Relaxed structures from a DFT study of interstitial H in amorphous In-Si oxide (In:Si = 5:1)

They can include metastable forms and reference structures, such as a clean host or a free molecule. Learned potentials proposed many of the starting structures, and made any amorphous part.

A periodic cell (HIn50O95Si10, charge +1), relaxed in r2SCAN:
156
Lattice="12.7055 0 0 0 12.7055 0 0 0 12.7055" pbc="T T T"
O 1.335 6.548 0.114
In 8.609 3.167 0.316
O 3.322 4.039 0.269
In 4.364 9.072 0.257
O 6.713 2.385 0.416
O 7.815 7.703 0.409
O 4.833 12.682 0.388
O 4.656 6.873 0.505
In 5.384 3.961 0.627
O 12.588 9.226 0.636
O 0.263 3.631 0.752
In 12.058 7.089 0.779
Si 11.795 0.152 0.876
O 10.505 5.661 0.968
O 0.303 11.836 1.297
O 2.921 10.352 1.425
In 1.856 4.837 1.46
O 7.073 4.985 1.519
In 2.949 12.568 1.453
O 7.982 0.137 1.687
In 6.465 6.98 1.889
O 10.25 10.252 1.906
In 6.145 1.143 2.019
O 9.658 3.128 2.11
O 5.128 8.741 2.212
O 11.26 0.76 2.302
In 11.419 4.256 2.406
O 0.253 5.899 2.371
O 5.182 3.077 2.588
In 12.222 10.353 2.551
O 1.874 1.248 2.703
H 10.425 6.948 2.69
O 10.93 7.771 2.836
O 4.414 0.387 2.975
In 9.246 1.25 2.953
In 3.133 9.175 3.144
O 2.765 4.386 3.307
O 7.635 8.032 3.442
O 1.032 9.188 3.447
In 9.313 9.247 3.407
In 3.435 2.404 3.54
In 6.947 4.204 3.532
O 7.45 2.158 3.755
O 5.656 6.011 3.835
In 0.117 1.099 3.874
In 6.141 9.487 3.898
O 12.365 3.119 3.994
In 12.695 7.105 4.051
O 7.752 10.707 4.102
O 12.364 11.698 4.243
O 8.557 5.604 4.381
O 4.339 10.366 4.388
O 11.243 5.496 4.489
In 3.523 5.798 4.618
O 9.212 0.045 4.679
O 3.421 7.844 4.694
In 4.324 12.368 5.002
O 10.272 9.899 5.094
Si 7.881 11.93 5.144
O 6.464 0.013 5.16
O 1.377 6.013 5.233
In 7.059 6.823 5.28
O 4.312 1.822 5.423
Si 9.865 5.513 5.373
In 0.962 10.347 5.358
O 2.318 12.028 5.364
O 12.53 8.443 5.633
O 6.605 4.1 5.69
In 6.492 2.043 5.81
In 0.245 4.207 5.827
O 6.11 8.613 5.816
In 10.842 11.823 5.838
O 11.42 1.108 6.07
O 1.564 2.543 6.168
O 9.782 4.214 6.287
In 4.176 9.128 6.319
O 9.826 6.847 6.354
O 3.811 4.986 6.551
O 8.19 11.595 6.738
In 10.783 8.781 6.801
O 2.197 9.411 6.877
In 0.994 7.326 7.032
O 4.502 11.283 7.03
O 0.369 11.726 7.027
O 8.262 1.505 7.117
In 10.159 2.472 7.184
In 3.395 2.635 7.224
O 7.208 6.613 7.382
In 0.383 1.217 7.507
O 0.043 5.535 7.498
In 2.492 11.626 7.507
In 6.384 4.559 7.702
O 10.655 10.788 7.673
O 5.483 2.616 7.836
O 12.092 3.026 7.836
Si 8.07 0.079 7.901
Si 3.558 5.546 8.081
O 2.704 6.924 8.185
O 12.548 8.711 8.242
O 6.527 0.026 8.412
O 2.437 0.914 8.355
In 9.12 6.473 8.475
O 4.547 8.985 8.534
O 9.781 8.456 8.635
O 5.033 5.845 8.717
O 2.99 4.169 8.78
O 8.166 4.626 8.786
In 5.541 10.901 8.816
In 6.225 7.667 8.944
In 12.437 10.946 8.898
O 9.083 12.506 9.124
O 9.777 2.739 9.297
In 12.249 4.538 9.298
O 12.28 0.359 9.38
O 7.154 9.689 9.362
In 9.295 10.389 9.363
O 1.847 10.853 9.417
In 2.611 8.843 9.488
O 10.807 6.002 9.693
In 5.896 1.502 9.772
In 11.561 7.962 9.936
Si 8.558 3.595 9.977
O 8.025 7.168 10.309
O 7.283 2.764 10.361
O 0.968 7.69 10.438
O 4.512 11.876 10.43
In 2.583 0.525 10.484
In 10.855 1.338 10.481
O 11.306 10.098 10.455
O 4.112 1.979 10.57
O 1.149 5.018 10.657
In 3.119 3.793 10.884
O 11.888 3.18 10.959
O 3.248 6.398 10.964
O 5.452 7.77 10.976
Si 1.629 6.445 11.231
O 6.774 12.654 11.282
O 1.636 2.332 11.373
O 8.973 4.396 11.374
O 5.354 4.966 11.442
In 7.325 8.905 11.471
Si 4.755 6.442 11.632
O 2.881 9.197 11.56
O 8.781 10.447 11.574
Si 5.441 11.906 11.812
O 10.717 7.821 11.941
O 9.437 1.549 11.95
Si 0.242 2.718 12.106
In 9.15 6.376 12.072
O 5.839 10.351 12.229
O 2.146 12.253 12.209
In 8.533 12.463 12.411
O 12.313 1.271 12.547
In 10.63 9.906 12.509
In 1.437 10.348 12.507
O 10.713 12.038 12.685

A periodic cell (HIn50O95Si10, charge +1), relaxed in HSE06:
156
Lattice="12.7055 0 0 0 12.7055 0 0 0 12.7055" pbc="T T T"
O 1.322 6.527 0.105
In 8.639 3.103 0.279
O 3.33 4.077 0.274
In 4.372 9.1 0.279
O 6.721 2.438 0.441
O 7.808 7.703 0.405
O 4.853 12.678 0.385
O 4.672 6.93 0.487
In 5.39 4 0.642
O 12.6 9.237 0.626
O 0.266 3.619 0.764
In 12.071 7.096 0.774
Si 11.79 0.146 0.865
O 10.511 5.69 0.983
O 0.299 11.843 1.298
O 2.936 10.365 1.443
In 1.847 4.827 1.467
In 2.99 12.572 1.45
O 7.011 5.037 1.576
O 7.994 0.185 1.659
In 6.463 7.019 1.903
O 10.266 10.227 1.898
In 6.16 1.175 2.02
O 9.683 3.116 2.067
O 5.128 8.755 2.231
O 11.252 0.759 2.286
In 11.407 4.275 2.421
O 0.252 5.906 2.366
In 12.224 10.365 2.547
O 5.174 3.083 2.586
O 1.91 1.237 2.704
H 10.435 6.965 2.66
O 10.931 7.781 2.841
O 4.44 0.397 2.971
In 9.238 1.273 2.952
In 3.13 9.196 3.165
O 2.771 4.386 3.306
In 9.315 9.26 3.404
In 3.451 2.409 3.54
O 7.635 8.055 3.452
O 1.034 9.235 3.452
In 6.905 4.224 3.557
O 7.446 2.184 3.744
In 0.125 1.091 3.801
O 5.635 6.025 3.886
In 6.142 9.498 3.913
O 12.378 3.101 3.998
In 12.659 7.089 4.055
O 7.741 10.729 4.081
O 12.356 11.722 4.244
O 11.2 5.484 4.44
O 8.519 5.614 4.423
O 4.348 10.376 4.391
In 3.505 5.808 4.622
O 9.204 0.056 4.662
O 3.417 7.848 4.684
In 4.314 12.373 5
O 10.26 9.898 5.094
Si 7.873 11.947 5.126
O 6.456 0.027 5.154
O 1.353 6.011 5.208
In 7.04 6.842 5.294
O 4.297 1.82 5.426
Si 9.853 5.495 5.373
In 0.953 10.358 5.357
O 2.328 12.013 5.376
O 12.524 8.433 5.62
O 6.585 4.08 5.708
In 6.483 2.039 5.816
In 0.284 4.186 5.821
O 6.09 8.621 5.819
In 10.827 11.822 5.837
O 11.376 1.084 6.15
O 1.555 2.534 6.23
O 9.795 4.165 6.236
In 4.16 9.139 6.315
O 9.865 6.805 6.379
O 3.756 4.976 6.543
O 8.175 11.597 6.713
In 10.783 8.769 6.791
O 2.186 9.404 6.837
In 0.989 7.318 7.021
O 4.49 11.277 7.043
O 0.377 11.72 7.033
O 8.244 1.496 7.12
In 10.146 2.468 7.206
In 3.39 2.622 7.246
O 7.219 6.623 7.388
In 0.363 1.203 7.53
O 0.096 5.493 7.478
In 2.485 11.61 7.514
In 6.388 4.555 7.707
O 10.663 10.769 7.656
O 5.475 2.616 7.839
Si 8.054 0.065 7.887
O 12.07 2.999 7.894
Si 3.547 5.54 8.072
O 2.692 6.916 8.183
O 12.528 8.674 8.224
O 6.518 0.017 8.418
O 2.429 0.889 8.383
In 9.123 6.478 8.49
O 4.536 8.981 8.53
O 9.775 8.455 8.619
O 5.034 5.851 8.67
O 3.019 4.164 8.798
O 8.168 4.63 8.786
In 5.534 10.892 8.816
In 6.222 7.673 8.925
In 12.434 10.925 8.884
O 9.064 12.467 9.098
O 9.746 2.725 9.31
In 12.278 4.542 9.287
In 9.297 10.374 9.348
O 12.266 0.33 9.386
O 7.144 9.679 9.357
O 1.834 10.793 9.393
In 2.63 8.822 9.52
O 10.838 6.002 9.653
In 5.908 1.505 9.766
In 11.56 7.957 9.928
Si 8.548 3.604 9.985
O 8.058 7.168 10.326
O 7.26 2.794 10.368
O 0.968 7.687 10.44
O 11.295 10.08 10.434
O 4.528 11.869 10.435
In 2.609 0.539 10.504
In 10.881 1.361 10.462
O 4.127 1.981 10.568
O 1.175 5.016 10.644
In 3.135 3.791 10.899
O 5.475 7.762 10.94
O 11.91 3.182 10.962
O 3.248 6.438 10.964
Si 1.632 6.443 11.227
O 6.786 12.656 11.291
O 1.652 2.333 11.4
O 8.972 4.396 11.384
O 5.332 4.985 11.453
In 7.331 8.892 11.46
Si 4.755 6.468 11.626
O 2.89 9.208 11.585
O 8.789 10.429 11.571
Si 5.457 11.902 11.811
O 9.444 1.508 11.911
O 10.733 7.812 11.939
Si 0.25 2.714 12.115
In 9.153 6.382 12.096
O 5.849 10.346 12.227
O 2.166 12.253 12.216
In 8.546 12.434 12.403
O 12.308 1.268 12.542
In 10.644 9.896 12.494
In 1.458 10.355 12.53
O 10.716 12.019 12.688

A periodic cell (HIn50O95Si10, charge -1), relaxed in r2SCAN:
156
Lattice="12.7055 0 0 0 12.7055 0 0 0 12.7055" pbc="T T T"
O 1.344 6.639 0.159
O 4.885 0.014 0.338
O 6.749 2.456 0.294
In 8.694 3.171 0.336
O 3.345 4.092 0.285
In 4.443 9.133 0.258
O 7.846 7.689 0.369
O 4.691 6.923 0.514
O 12.617 9.298 0.511
In 5.432 4.028 0.601
O 10.524 5.628 0.828
Si 11.837 0.139 0.895
O 0.285 3.678 0.86
In 11.998 7.186 0.872
In 2.979 12.609 1.341
O 3.011 10.391 1.384
O 0.323 11.836 1.381
In 1.869 4.906 1.478
O 7.108 5.007 1.549
O 8.018 0.246 1.627
O 10.109 10.336 1.818
In 6.153 1.159 1.898
In 6.535 7 1.893
O 9.64 3.191 2.164
O 5.235 8.764 2.215
O 11.268 0.795 2.297
O 1.956 1.441 2.353
In 11.374 4.415 2.397
O 0.276 5.947 2.363
O 5.237 3.074 2.512
In 12.18 10.203 2.512
O 11.316 8.174 2.74
O 4.429 0.391 2.914
In 9.252 1.294 2.973
In 3.239 9.225 3.142
O 2.814 4.418 3.301
In 9.425 9.149 3.345
In 3.477 2.419 3.406
O 1.194 9.187 3.443
O 7.729 7.918 3.499
In 0.217 1.277 3.606
In 6.961 4.192 3.553
O 7.436 2.18 3.786
O 12.375 3.284 3.864
O 5.688 5.957 3.874
In 0.052 7.245 3.984
In 6.254 9.366 3.983
O 7.717 10.75 4.003
O 11.199 5.725 4.343
O 12.173 11.369 4.265
O 4.485 10.329 4.404
O 9.195 0.05 4.639
O 8.559 5.425 4.578
In 3.509 5.804 4.653
O 3.523 7.836 4.677
In 4.345 12.347 4.929
O 6.438 0.043 5.122
H 0.858 0.78 5.096
Si 7.852 11.936 5.076
O 1.34 6.073 5.229
O 9.957 9.799 5.216
O 4.168 1.83 5.344
In 0.934 10.312 5.348
O 2.405 11.836 5.313
Si 9.977 5.483 5.383
In 7.043 6.671 5.397
In 0.088 4.322 5.701
O 12.501 8.457 5.658
In 6.374 2.051 5.81
O 6.581 4.111 5.822
In 10.789 11.787 5.811
O 6.137 8.498 5.906
O 10.427 4.088 6.096
In 4.18 9.128 6.313
O 11.109 1.024 6.512
O 1.313 2.791 6.469
O 9.887 6.716 6.466
O 3.712 4.959 6.569
O 8.142 11.616 6.679
In 10.755 8.752 6.807
O 2.195 9.356 6.9
In 0.959 7.292 7.048
O 4.519 11.258 7.028
O 0.4 11.761 7.032
O 8.13 1.543 7.1
In 3.259 2.675 7.186
In 9.992 2.557 7.392
In 0.254 1.241 7.519
O 0.005 5.464 7.534
O 7.238 6.501 7.493
In 2.503 11.633 7.469
O 10.703 10.757 7.667
O 5.304 2.515 7.758
Si 8.024 0.087 7.853
In 6.409 4.399 7.904
Si 3.534 5.527 8.103
O 2.678 6.902 8.213
O 2.382 0.924 8.266
O 12.544 8.666 8.261
O 6.498 0.02 8.412
O 11.815 2.757 8.515
O 8.55 4.461 8.528
In 9.158 6.468 8.538
O 4.562 8.954 8.518
O 5.026 5.814 8.704
O 9.788 8.445 8.664
O 2.975 4.178 8.84
In 5.554 10.872 8.806
In 6.218 7.648 8.921
In 12.474 10.934 8.882
O 9.049 12.452 9.04
O 7.17 9.646 9.344
In 9.312 10.399 9.322
In 12.283 4.58 9.4
O 1.876 10.84 9.389
O 9.387 2.351 9.47
In 2.626 8.844 9.455
O 12.577 0.309 9.632
In 5.737 1.47 9.728
O 6.854 3.195 9.845
O 10.814 6.024 9.838
Si 8.423 3.561 9.909
In 11.58 7.997 9.987
O 8.019 7.096 10.303
In 2.222 0.603 10.391
In 11.02 1.478 10.444
O 11.302 10.123 10.427
O 4.59 11.886 10.391
O 0.989 7.757 10.475
O 3.959 1.921 10.569
O 1.158 5.09 10.72
In 3.104 3.803 10.919
O 3.256 6.458 10.988
O 5.485 7.798 10.967
O 11.762 3.335 11.194
O 6.817 0.063 11.262
O 8.766 4.35 11.303
Si 1.643 6.521 11.286
O 1.524 2.446 11.355
O 5.362 5.025 11.442
In 7.368 8.906 11.447
O 2.975 9.227 11.53
O 8.783 10.492 11.522
Si 4.763 6.496 11.643
Si 5.502 11.948 11.758
O 9.537 1.579 11.984
In 9.2 6.351 12
O 10.695 7.875 11.963
O 2.138 12.262 12.136
Si 0.194 2.796 12.22
O 5.924 10.406 12.211
In 8.608 12.499 12.368
In 10.622 9.952 12.489
In 1.499 10.348 12.465
O 12.379 1.302 12.625
O 10.781 12.065 12.649

A periodic cell (HIn50O95Si10, charge -1), relaxed in HSE06:
156
Lattice="12.7055 0 0 0 12.7055 0 0 0 12.7055" pbc="T T T"
O 1.322 6.608 0.141
O 4.905 0.01 0.339
O 6.761 2.503 0.321
In 8.732 3.087 0.283
O 3.355 4.127 0.277
In 4.444 9.16 0.279
O 7.838 7.697 0.362
O 4.7 6.984 0.496
O 12.625 9.303 0.506
In 5.444 4.067 0.616
O 10.526 5.659 0.835
Si 11.828 0.128 0.916
O 0.279 3.668 0.865
In 12.007 7.193 0.87
In 3.013 12.628 1.335
O 3.024 10.411 1.407
O 0.314 11.829 1.402
In 1.859 4.895 1.477
O 8.038 0.299 1.597
O 7.039 5.066 1.623
O 10.116 10.285 1.81
In 6.172 1.191 1.899
In 6.536 7.048 1.897
O 9.676 3.171 2.1
O 5.232 8.775 2.236
O 11.268 0.794 2.313
O 1.997 1.463 2.352
In 11.354 4.451 2.397
O 0.276 5.953 2.357
O 5.238 3.084 2.508
In 12.183 10.184 2.511
O 11.328 8.165 2.742
O 4.451 0.41 2.906
In 9.25 1.314 2.975
In 3.238 9.233 3.16
O 2.833 4.437 3.291
In 3.501 2.443 3.41
In 9.442 9.135 3.355
O 1.202 9.181 3.442
O 7.72 7.948 3.498
In 0.24 1.37 3.554
In 6.922 4.217 3.594
O 7.442 2.207 3.769
O 12.389 3.338 3.853
O 5.671 5.966 3.96
In 0.044 7.234 3.988
In 6.257 9.408 3.982
O 7.703 10.793 3.983
O 11.165 5.727 4.332
O 12.116 11.243 4.305
O 4.48 10.348 4.4
O 9.186 0.07 4.638
O 8.537 5.442 4.628
In 3.511 5.815 4.663
O 3.526 7.842 4.679
In 4.325 12.359 4.915
H 0.696 0.648 5.005
O 6.423 0.058 5.129
Si 7.841 11.96 5.07
O 1.335 6.074 5.221
O 9.887 9.759 5.243
O 4.162 1.832 5.341
O 2.403 11.836 5.327
Si 9.971 5.48 5.402
In 7.048 6.733 5.402
In 0.937 10.301 5.35
In 0.122 4.32 5.706
O 12.498 8.434 5.662
In 6.367 2.039 5.827
O 6.577 4.07 5.841
In 10.761 11.764 5.805
O 6.13 8.546 5.891
O 10.427 4.079 6.098
In 4.175 9.145 6.306
O 1.316 2.744 6.435
O 11.107 0.983 6.535
O 9.915 6.697 6.497
O 3.673 4.942 6.568
O 8.132 11.629 6.667
In 10.759 8.74 6.806
O 2.192 9.352 6.863
In 0.964 7.29 7.049
O 4.512 11.257 7.04
O 0.416 11.757 7.048
O 8.133 1.542 7.104
In 3.25 2.664 7.191
In 10.013 2.531 7.365
In 0.26 1.214 7.509
O 0.055 5.436 7.524
O 7.236 6.548 7.486
In 2.504 11.62 7.473
O 10.714 10.745 7.656
Si 8.022 0.087 7.849
O 5.289 2.511 7.767
In 6.397 4.394 7.899
Si 3.525 5.516 8.099
O 2.678 6.894 8.212
O 2.374 0.911 8.277
O 12.536 8.646 8.255
O 6.503 0.017 8.422
O 11.842 2.745 8.499
In 9.148 6.485 8.55
O 4.55 8.956 8.515
O 8.47 4.512 8.562
O 5.028 5.807 8.669
O 9.792 8.451 8.662
In 5.558 10.867 8.8
O 2.991 4.167 8.85
In 6.206 7.656 8.908
In 12.481 10.915 8.874
O 9.052 12.441 9.024
O 7.165 9.644 9.339
In 9.321 10.395 9.313
O 9.421 2.416 9.428
In 12.292 4.574 9.382
O 1.876 10.801 9.372
In 2.648 8.833 9.496
O 12.581 0.297 9.634
In 5.722 1.46 9.726
O 10.839 6.022 9.788
O 6.863 3.149 9.867
Si 8.412 3.573 9.909
In 11.581 7.99 9.979
O 8.049 7.108 10.325
In 2.197 0.611 10.401
In 11.033 1.493 10.393
O 11.303 10.116 10.415
O 4.621 11.87 10.396
O 0.997 7.743 10.466
O 3.944 1.908 10.563
O 1.171 5.077 10.696
In 3.096 3.785 10.93
O 5.493 7.795 10.931
O 3.258 6.468 10.992
O 11.776 3.316 11.187
O 6.832 0.057 11.28
O 8.771 4.342 11.313
Si 1.643 6.504 11.275
O 1.525 2.432 11.387
In 7.37 8.9 11.434
O 5.378 5.054 11.465
O 8.795 10.475 11.513
Si 4.766 6.518 11.639
O 2.971 9.236 11.563
Si 5.522 11.94 11.763
O 9.537 1.528 11.897
In 9.193 6.36 12.024
O 10.712 7.865 11.954
O 2.147 12.264 12.144
Si 0.186 2.778 12.234
O 5.933 10.397 12.222
In 8.621 12.468 12.361
In 10.633 9.939 12.48
In 1.513 10.36 12.506
O 12.367 1.291 12.648
O 10.772 12.045 12.688

A periodic cell (HIn50O95Si10, charge -1), relaxed in r2SCAN:
156
Lattice="12.7055 0 0 0 12.7055 0 0 0 12.7055" pbc="T T T"
O 1.265 6.546 0.132
In 4.372 9.085 0.248
In 8.612 3.146 0.304
O 3.298 4.046 0.289
O 6.692 2.415 0.417
O 7.789 7.701 0.404
O 4.833 12.695 0.401
O 4.625 6.887 0.541
O 12.591 9.241 0.521
O 0.241 3.636 0.724
In 5.362 3.984 0.661
Si 11.798 0.115 0.866
O 10.484 5.634 0.914
In 11.967 7.142 0.889
O 0.278 11.781 1.303
O 2.964 10.361 1.406
In 1.806 4.831 1.474
O 7.057 5.001 1.538
In 2.955 12.568 1.452
O 7.989 0.184 1.659
O 10.141 10.327 1.822
In 6.479 6.996 1.916
In 6.149 1.164 2.029
O 9.638 3.125 2.108
O 5.2 8.782 2.203
O 11.246 0.741 2.281
In 11.373 4.316 2.406
O 0.232 5.881 2.381
In 12.193 10.168 2.514
O 5.173 3.083 2.611
O 1.885 1.253 2.677
O 11.297 8.14 2.788
O 4.415 0.401 2.98
In 9.256 1.243 2.964
In 3.223 9.172 3.142
O 2.792 4.404 3.303
O 1.183 9.155 3.449
In 9.435 9.183 3.369
O 7.691 8.039 3.453
In 3.419 2.413 3.567
In 6.949 4.212 3.552
In 0.117 1.109 3.803
O 7.448 2.162 3.752
O 5.681 6.028 3.847
O 12.465 3.221 3.863
In 6.229 9.535 3.897
In 12.689 7.147 4.029
O 7.818 10.766 4.066
O 12.339 11.512 4.167
O 8.534 5.569 4.441
O 4.404 10.379 4.381
O 11.223 5.547 4.484
In 3.524 5.806 4.632
O 3.55 7.842 4.708
O 9.232 0.117 4.754
In 4.34 12.37 5.005
O 6.477 0.007 5.139
O 1.388 6.062 5.215
O 10.14 9.913 5.165
Si 7.911 11.942 5.162
In 7.077 6.86 5.288
In 0.985 10.33 5.298
O 4.321 1.814 5.433
Si 9.871 5.463 5.393
O 2.333 12.03 5.358
O 11.821 1.101 5.632
O 12.511 8.469 5.642
O 6.561 4.091 5.695
In 0.232 4.215 5.749
In 6.478 2.036 5.812
O 6.179 8.674 5.827
In 10.921 11.874 5.834
O 1.635 2.63 6.131
O 9.863 4.082 6.199
In 4.215 9.136 6.314
O 9.824 6.766 6.416
O 3.828 5.03 6.579
In 10.763 8.791 6.801
O 2.213 9.405 6.843
O 8.154 11.627 6.77
In 0.97 7.326 7.019
O 4.501 11.269 7.034
O 0.364 11.711 7.018
O 8.08 1.57 7.191
In 10.153 2.349 7.168
In 3.393 2.658 7.238
In 0.414 1.211 7.383
O 7.171 6.616 7.389
H 10.439 0.611 7.465
O 0.042 5.511 7.46
In 2.483 11.599 7.487
In 6.349 4.569 7.7
O 10.653 10.795 7.68
O 12.113 2.982 7.781
Si 8.006 0.108 7.929
O 5.429 2.65 7.873
Si 3.54 5.565 8.109
O 2.671 6.932 8.209
O 2.434 0.906 8.311
O 12.544 8.699 8.256
O 6.454 0.015 8.434
In 9.101 6.473 8.496
O 4.53 8.973 8.54
O 9.759 8.455 8.633
O 2.967 4.191 8.799
O 8.139 4.629 8.776
O 5.011 5.855 8.761
In 5.51 10.891 8.843
In 12.427 10.958 8.897
In 6.207 7.663 8.97
O 8.963 12.494 9.198
O 9.794 2.79 9.296
In 12.232 4.502 9.254
In 9.274 10.397 9.34
O 12.381 0.363 9.417
O 7.126 9.673 9.37
O 1.843 10.844 9.404
In 2.583 8.829 9.488
O 10.812 5.993 9.674
In 5.854 1.513 9.775
Si 8.547 3.596 9.965
In 11.548 7.96 9.952
O 7.28 2.746 10.336
O 7.995 7.162 10.313
In 10.857 1.324 10.419
O 11.275 10.099 10.43
O 4.488 11.881 10.448
In 2.504 0.54 10.451
O 0.95 7.699 10.455
O 4.066 1.98 10.566
O 1.113 5.027 10.645
O 11.877 3.155 10.939
In 3.09 3.806 10.901
O 3.208 6.392 11.007
O 5.423 7.776 11.01
Si 1.576 6.444 11.259
O 6.754 12.683 11.296
O 1.617 2.342 11.362
O 8.925 4.402 11.369
O 5.333 4.984 11.475
In 7.32 8.913 11.476
O 2.891 9.213 11.547
O 8.757 10.459 11.548
Si 4.718 6.452 11.668
Si 5.427 11.924 11.818
O 9.439 1.556 11.907
O 10.673 7.829 11.939
Si 0.219 2.707 12.101
In 9.135 6.369 12.087
O 5.841 10.37 12.227
O 2.147 12.276 12.203
In 8.541 12.468 12.386
In 10.609 9.921 12.486
In 1.448 10.37 12.502
O 12.337 1.255 12.567
O 10.722 12.056 12.616

A periodic cell (HIn50O95Si10, charge -1), relaxed in HSE06:
156
Lattice="12.7055 0 0 0 12.7055 0 0 0 12.7055" pbc="T T T"
O 1.249 6.533 0.121
In 8.645 3.088 0.269
O 3.308 4.078 0.291
In 4.38 9.113 0.269
O 6.709 2.462 0.444
O 7.779 7.7 0.397
O 4.846 12.694 0.4
O 4.631 6.943 0.528
O 12.6 9.254 0.506
O 0.254 3.627 0.729
In 5.372 4.015 0.669
Si 11.803 0.11 0.878
O 10.491 5.657 0.921
In 11.975 7.15 0.887
O 0.283 11.78 1.312
O 2.978 10.376 1.425
In 1.801 4.827 1.475
In 2.98 12.574 1.458
O 8.004 0.231 1.637
O 7 5.048 1.592
O 10.148 10.291 1.807
In 6.474 7.03 1.929
In 6.163 1.192 2.029
O 9.672 3.112 2.063
O 5.2 8.793 2.224
O 11.255 0.736 2.294
In 11.363 4.345 2.422
O 0.237 5.884 2.375
In 12.197 10.162 2.507
O 5.166 3.088 2.604
O 1.903 1.235 2.712
O 11.314 8.146 2.777
O 4.435 0.413 2.973
In 9.256 1.266 2.962
In 3.225 9.187 3.162
O 2.796 4.406 3.305
O 1.192 9.166 3.445
In 9.439 9.177 3.357
O 7.692 8.05 3.461
In 3.433 2.418 3.56
In 6.908 4.231 3.573
O 7.449 2.189 3.74
In 0.115 1.125 3.802
O 12.465 3.236 3.874
O 5.662 6.04 3.893
In 6.232 9.541 3.913
In 12.676 7.146 4.023
O 7.799 10.789 4.04
O 12.325 11.474 4.173
O 11.176 5.569 4.43
O 4.415 10.387 4.386
O 8.5 5.57 4.487
In 3.511 5.816 4.637
O 9.226 0.121 4.733
O 3.548 7.845 4.705
In 4.328 12.373 4.998
O 6.466 0.026 5.126
Si 7.899 11.958 5.138
O 1.371 6.066 5.197
O 10.112 9.888 5.159
In 7.06 6.874 5.301
In 0.982 10.323 5.298
O 4.301 1.813 5.433
Si 9.866 5.457 5.391
O 2.343 12.006 5.369
O 11.848 1.064 5.626
O 12.507 8.454 5.636
O 6.54 4.072 5.712
In 0.269 4.209 5.734
In 6.462 2.033 5.811
O 6.161 8.676 5.827
In 10.912 11.859 5.807
O 1.615 2.622 6.193
O 9.906 4.054 6.153
In 4.203 9.145 6.313
O 9.853 6.735 6.439
O 3.778 5.019 6.573
O 8.133 11.629 6.739
In 10.761 8.782 6.79
O 2.206 9.396 6.814
In 0.961 7.313 7.016
O 4.491 11.262 7.048
O 0.378 11.705 7.028
O 8.059 1.563 7.184
In 10.135 2.363 7.193
In 3.384 2.644 7.258
H 10.417 0.624 7.442
In 0.394 1.193 7.404
O 0.087 5.465 7.441
O 7.177 6.624 7.395
In 2.477 11.583 7.494
O 10.661 10.788 7.648
In 6.348 4.566 7.704
Si 7.993 0.097 7.906
O 5.418 2.651 7.874
O 12.085 2.941 7.852
Si 3.529 5.559 8.102
O 2.658 6.924 8.209
O 12.517 8.663 8.238
O 2.428 0.883 8.342
O 6.45 0.009 8.439
In 9.103 6.48 8.504
O 4.525 8.969 8.538
O 9.751 8.46 8.616
O 5.011 5.861 8.72
O 2.992 4.186 8.817
O 8.134 4.638 8.776
In 5.507 10.885 8.842
In 12.423 10.939 8.88
In 6.207 7.665 8.962
In 12.256 4.503 9.247
O 8.95 12.46 9.159
O 9.757 2.785 9.308
In 9.277 10.388 9.322
O 12.343 0.333 9.405
O 7.117 9.668 9.368
O 1.831 10.789 9.384
In 2.604 8.812 9.52
O 10.837 5.993 9.633
In 5.869 1.516 9.766
In 11.545 7.955 9.945
Si 8.528 3.613 9.974
O 7.25 2.784 10.347
O 8.019 7.165 10.322
In 10.873 1.349 10.393
O 11.262 10.088 10.406
In 2.547 0.552 10.475
O 0.951 7.697 10.451
O 4.508 11.875 10.454
O 4.087 1.987 10.568
O 1.132 5.026 10.633
O 11.896 3.15 10.943
In 3.098 3.804 10.915
O 3.207 6.423 11.01
O 5.438 7.775 10.983
Si 1.576 6.444 11.255
O 6.769 12.687 11.311
O 1.631 2.337 11.379
O 8.923 4.407 11.38
O 5.322 5.01 11.49
In 7.327 8.907 11.467
O 8.766 10.448 11.543
O 2.898 9.225 11.572
Si 4.715 6.48 11.668
Si 5.446 11.924 11.822
O 9.443 1.517 11.864
O 10.685 7.824 11.934
Si 0.228 2.697 12.111
In 9.137 6.378 12.11
O 5.852 10.369 12.231
O 2.164 12.279 12.213
In 8.557 12.442 12.387
In 10.623 9.917 12.471
In 1.467 10.38 12.527
O 12.336 1.252 12.58
O 10.726 12.044 12.644
